First-principles data

Zn3S2Se (space group P3m1, no. 156) was studied in PBE, where its volume equals 21.3 Å³ per atom.

Within LAK, Ta (space group Im-3m, no. 229) is found to have a density of states within about 0.2 eV of the Fermi level of 1.246 states/eV per atom and a mean Fermi velocity of 5.859 10⁵ m/s.

Within PET-MAD-S 1.6 (machine-learned potential), TiZr2Ta5Si4 (space group Cmm2, no. 35) is found to have a volume of 16.7 Å³ per atom.

Cs2HBr (space group P4/mmm, no. 123) was studied in PET-MAD-S 1.6 (machine-learned potential), where its elastic constant C11 equals 32.64 GPa, its elastic constant C12 equals 2.93 GPa, its elastic constant C13 equals 2.53 GPa, its elastic constant C33 equals 35.50 GPa and its elastic constant C44 equals -2.69 GPa.

alpha-CsSnI3 (under uniaxial strain of +2.4% in the [111] direction, other dimensions fixed) was studied in r²SCAN (remark: doubtful), where its energy relative to the unstrained cell equals 2.049 meV/atom.

Within HSE06@PBE, Cs2AgGaCl6 (space group P-3m1, no. 164) (uniaxial [0001] strain of +0.8%) is found to have a theoretical band gap of 3.87 eV.

Within PET-OMAD-S (machine-learned potential), TaVRe (space group Imma, no. 74) is found to have a volume of 15.3 Å³ per atom.

Cd6S4SeTe (space group P3m1, no. 156) was studied in SevenNet-0 (machine-learned potential), where its volume equals 28.4 Å³ per atom.

Within PBE+U, Li2ZnOSe (space group P4/mmm) (-1.2% uniaxial strain along [100]) is found to have a volume of 12.8 Å³ per atom.

Within PBEsol, delafossite CuInO2 ((0001) plane strained biaxially by -2%) is found to have a strain normal to the (0001) plane of 1.299 %.

Ga3As2Sb (space group Imm2, no. 44) ((001) plane strained biaxially by +1.5%) was studied in PBEsol, where its lattice constant a equals 4.175 Å, its lattice constant b equals 12.51 Å, its lattice constant c equals 5.726 Å, its density equals 5.339 g/cm³, its mean distance to the nearest neighbour equals 2.492 Å and its shortest distance from Ga to its first shell of neighbours equals 2.467 Å.

MgHf2Zr (space group Pmm2, no. 25) was studied in PBE, where its theoretical band gap equals 0.00 eV.

Within HSE06@PBE, Na3OBr (space group Pm-3m, no. 221) is found to have a theoretical smallest direct gap of 3.358 eV.

Ba2HfMnO6 (space group P4/mmm) was studied in SevenNet-l3i5 (machine-learned potential) (remark: not the ground state), where its volume equals 14.0 Å³ per atom.

Within PBEsol, InSn (space group C2/m, no. 12) is found to have a formation energy of 0.00 eV per atom.

Within PBE, Ti3Co3GeSi2 (space group P-62m, no. 189) ((0001) plane strained biaxially by +0.8%) is found to have a density of states within about 0.2 eV of the Fermi level of 0.812 states/eV per atom, an energy relative to the unstrained cell of 1.183 meV/atom and a mean in-plane stress, positive in tension of 2.102 GPa.

Within PBE+D3(BJ), NbSSe (space group R3m, no. 160) is found to have a volume of 19.7 Å³ per atom.

Within LDA, SnSi3 (space group Cm, no. 8) (in the unit cell of GeSi3) is found to have a density of states within about 0.4 eV of the Fermi level of 0.165 states/eV per atom.

ThPd2H2 (space group P6/mmm, no. 191) was studied in SevenNet-0 (machine-learned potential) (remark: doubtful: it relaxed to a cell whose proportions differ from the given one's by over 8%), where its elastic constant C11 equals 145.6 GPa, its elastic constant C12 equals 153.7 GPa, its elastic constant C13 equals 127.6 GPa, its elastic constant C33 equals 275.0 GPa and its elastic constant C44 equals 14.91 GPa.

Within GLLB-SC, WMoS4 (space group P-6m2, no. 187) is found to have a theoretical smallest direct gap of 1.849 eV. As measured, Mo0.5W0.5S2 (alloy, P63/mmc) has a smallest direct gap of 1.86 eV (300 K, A exciton transition energy, exciton binding not added).

Ni2P2S3Se3 (space group R3, no. 146) was studied in LDA, where its net magnetic moment equals 0.00 μB per atom.

CsRbSiBrI5 (space group Imm2) (+1.6% biaxial strain in the (001) plane) was studied in SevenNet-0 (machine-learned potential), where its energy relative to the unstrained cell equals 0.614 meV/atom and its mean in-plane stress, positive in tension equals 0.137 GPa.

Within AM05, SrBiNO2 (space group I4/mcm) (at 2.5 GPa) (remark: doubtful) is found to have a density of states within about 0.2 eV of the Fermi level of 0.365 states/eV per atom.

Within PBE+D3(BJ), RbLuAsI (space group R3m) (at 2 GPa) is found to have a volume of 31.4 Å³ per atom.

TiSnS4 (space group I-4, no. 82) (uniaxial [001] strain of -3%) was studied in LDA (remark: doubtful), where its mean electronic relative permittivity equals 8.186.

Within LDA, LaPd2Ge2 (space group I4/mmm, no. 139) (remark: doubtful: it includes the strain energy of another functional's geometry) is found to have a formation energy of -0.87 eV per atom.

LaScB2S6 (space group R-3, no. 148) was studied in r²SCAN, where its mean electron effective mass equals 1.06 electron masses.

Hg2PBr (space group R3m, no. 160) ((0001) plane strained biaxially by +3%) was studied in LDA, where its volume equals 28.7 Å³ per atom.

Within PBEsol, ScAlB2N4 (space group P1) (P1 order with 67% unlike pairs) is found to have a mean electron effective mass of 0.98 electron masses.

cubic perovskite CaHfO3 (space group Pm-3m, no. 221) was studied in PBE, where its mean electron effective mass equals 0.52 electron masses.

Within PBEsol0, CsBiO2 (space group C2/c) (on the lattice of RbBiO2) is found to have a theoretical smallest direct gap of 3.888 eV.

Within r2SCAN+D4, Ga4P3As (space group Amm2) is found to have a bulk modulus of 86 GPa.